Compound, Theory, Remark, Valence-band edge of the film above that of the substrate [eV], Conduction-band edge of the film above that of the substrate [eV]
"ZnTe(110) (F-43m)/CdZnTe₂(100) (P-4m2) [zincblende (110)], fit 2", r2SCAN+rVV10 with HSE06 band edges, not checked against measurements, -0.03, 0.48
I4/mmm Ca2ZnN2(001) on Pnma SrZrO3(101), r2SCAN+rVV10 with HSE06 band edges, -, 1.60, -2.10